Simulation summary

Compound	Case	Method	Remark	V_5 − V_4 (mean electrostatic potential at each layer's atoms, layers numbered from the bottom) [mV]	Transferred electron density Δn from layer 4 (lower) to layer 5 (upper) [×10¹² cm⁻²]	V_6 − V_5 (mean electrostatic potential at each layer's atoms, layers numbered from the bottom) [mV]	Transferred electron density Δn from layer 5 (lower) to layer 6 (upper) [×10¹² cm⁻²]
6-layer stack of WS2 in AbA CaC AbA CaC AbA BcB stacking	sites lettered from the bottom, anions in capitals	r2SCAN+rVV10	not checked against measurements	-55.1	1.71	-60.5	1.70